* HfZrTi2O8 [I-4]: DFT-PBE (remark: doubtful: the cell and its end members may not have kept one structure) Hf3ZrO8–ZrTi3O8 mixing energy (I-42m endmembers as reference) -56.84 meV/atom